Computed values

Calculations on a Ti-on-Zr substitution (site 1 of 3) in HfZr3Sn2N2 in P3m1, no. 156 (1 of 12 replaced) with r2SCAN (remark: doubtful) yield a DOS near E_F (about ±0.4 eV) of 0.471 states/eV per atom.